First-principles data

We ran WC on the (110) orthorhombic PtPdCo₂ surface (Pmmm, #47) (slab thickness = 8.7 Å) and found that its net moment is 1.16 μB/atom.